Calculated properties

| Compound | System | Method | Remark | Result |
|---|---|---|---|---|
| WCl5 adsorbed on a free monolayer of MoS2 | coverage 0.72 per nm², intact | r2SCAN+rVV10 | - | smallest interatomic distance between non-bonded adsorbate Cl and surface S atoms 3.52 Å; largest adsorption-induced change in W-Cl bond length 0.011 Å |
| perovskite SrTiO3 with 1 Ga for Ti and 1 Nb for Ti in 4 formula units | lowest arrangement found, stress-free, space group P4, pseudocubic axes a ≤ b ≤ c | PBEsol on r2SCAN+rVV10 geometries | not checked against measurements | average Born effective charge of O along the a axis -2.96 e; ⟨Z*bb⟩ of O -2.96 e; mean Born effective charge Z*cc of O -2.93 e |
| gas-phase reaction Si(CH3)3(NHSi(CH3)3) + B(OH)(OSiH3)2 → Si(CH3)3(OB(OSiH3)2) + Si(CH3)3(NH2) | second reactant: a molecular model of boron's hydroxyl; surface modeled: silica | PBE0-D3(BJ)//ωB97X-D3(BJ) | not checked against measurements | ΔH_rxn at 298 K -41.2 kJ/mol |
| NbCl₅ on clean Ru(0001) | 0.99 intact molecules per nm² | rev-vdW-DF2 | the same calculation in r2SCAN+rVV10 missed its lab check | electronic adsorption energy ΔE_ads, exothermic negative -4.09 eV |
| the first intermediate in the aqueous cleavage of the Si-C bond of SiF3-CH3 (a cluster model of a low-k organosilicate) by HF2⁻ | 3 further explicit waters, etchant at 1 mol/L, associative path; at this point: adduct | B3LYP-D4/C-PCM | - | Si–C_LG distance (LG: leaving group) 1.858 Å |
| (100) silicon substrate, originally bare with buckled dimers in a p(2×2) pattern, that has taken up 8.5 × 10¹⁴ Cl atoms cm⁻² | recoil ejection of SiCl3 from the surface, whole SiCl₃ group kicked along the outward surface normal, 1 Si–Si bond to the surface, group's Si atom 1.35 Å below the topmost atom, 1.18 nm² cell, 0 K | r2SCAN molecular dynamics | not checked against measurements; may be off, as the trajectory didn't conserve energy well | estimated final outward KE of escaped SiCl₃ following a recoil of 3.378 eV 0.11 eV |
| monoclinic HfO₂ | chromium substitutional on hafnium, most favourable atomic arrangement for each defect charge | HSE06 | not checked against measurements | Ω_rel for q = -1 with EF at the valence-band maximum -2.4 Å3; relaxation volume in charge state -1 with the Fermi level at the conduction band minimum -2.5 Å3 |
| amorphous In-Ga-Zn oxide (In:Ga:Zn = 5:1:6) | O atom (bonded to 2 In and 2 Zn; 3.94 Å from the defect) at interstitial H (charge -1; as H on metal; nearest metals In at 1.9 Å, Zn at 1.9 Å, Zn at 2.4 Å, In at 2.5 Å and Ga at 3.2 Å) | r²SCAN | such values missed their lab check; a learned potential made the glass; usually not the lowest form at this charge | C_Q(¹⁷O) -3.01 MHz; quadrupole asymmetry parameter η 0.08 |
| gas-phase reaction ZnMe → Zn + Me | - | a collision-limit estimate on r2SCAN-D4//PBE0-D3(BJ) | not checked against measurements | log10 of an upper bound on the high-pressure rate constant in s⁻¹ at 200 °C 7.2; log10 of an upper bound on the high-pressure rate constant in s⁻¹ at 300 °C 8.6; log10 of an upper bound on the high-pressure rate constant in s⁻¹ at 400 °C 9.6 |
| pseudomorphic Ag overlayer on Pd(111) | - | RPBE | the same calculation in r2SCAN+rVV10 missed its lab check on wetting; the program warned about an electronic state; the slab's magnetism may be an artefact | ΔE per atom for adding monolayer 1 from unstrained bulk metal (< 0 for wetting) -0.24 eV; per-atom energy of added monolayer 2 with the unstrained bulk metal as zero 0.03 eV; per-atom energy of added monolayer 3 with the unstrained bulk metal as zero 0.08 eV; first-monolayer wetting energy per unit area relative to the bulk metal (negative = wetting) -0.56 J m-2; average energy per atom to desorb the whole first monolayer as free atoms 2.26 eV; E_buried − E_overlayer per film atom, for the first monolayer under the top substrate layer 0.11 eV |
| Mo atom inserted into amorphous AlN | charge state q = +1, lowest-energy site per supercell, averaged over supercells | r²SCAN | this method missed its lab check; a learned potential made the glass | shortest interatomic distance from Mo 2.02 Å |
| (101) surface of α-cristobalite SiO₂ with 4.9 Q³ silanols/nm² | band of the N-C stretch of CH3 bonded to N (mixed with the skeletal bend at Hf bonded to three N and two O; N-C stretch of CH2 bonded to C and N; one mode per cell) at the reacting site after the step O-H* + Hf(NEtMe)4 → O-Hf(NEtMe)3* + HNEtMe, slab model with a cell area of 1.6 nm² | r2SCAN+rVV10 | the product may have lower forms | average length of the stretching bonds 1.451 Å; longitudinal Cartesian force constant between the bonded atoms 20.0 eV/Å²; band composition (share of the assigned motion) 31 % |
| fluorinated anatase TiO₂(101) (10.3 F nm⁻²) | reaction TiCl* + F* + HCl(g) → TiCl2* + HF(g) at a top Ti atom (originally bonded to 4 O and 2 F), in-plane supercell area: 1.16 nm2 | r2SCAN+rVV10 | not checked against measurements; a state may be metastable | energy of reaction for ligand uptake 0.38 eV |
| the (001) surface of tetragonal (P42/nmc) Hf0.5Zr0.5O2 | indexed on the primitive cell, with water at a chemical potential of -1.0 eV from a free molecule's energy at 0 K, lowest termination found | r2SCAN+rVV10 | not checked against measurements | water coverage 7.8 H2O per nm² |
| gas-phase dissociation HtBu-amd → (CH3)2CNHC(CH3)NC(CH3)3 + CH3 | parent molecule: N,N'-di-tert-butylacetamidine | ωB97M-V//ωB97X-D3(BJ) | not checked against measurements | bond dissociation energy at 0 K 3.53 eV |
| amorphous Si₃₆O₇₅H₆ cell representing SiO₂ with one OH per six silicon atoms | reaction Si-OH + NH3 → Si-NH2 + H2O of one molecule with one Si-OH bond, at one 1.61 Å bond picked as typical, with the attacked Si bonded to 4 O, and the leaving O to 1 H and 1 Si at an angle of 125° to the bond, with the molecule beside it, before it reacts | r2SCAN+rVV10 | the glass is a bond-switching model | Si(attacked)–O(leaving) distance 1.66 Å; separation between the Si under attack and the incoming molecule's N 2.09 Å; separation between the incoming molecule's N and the transferred H 1.02 Å; distance between the leaving-group oxygen and the transferring hydrogen 2.55 Å |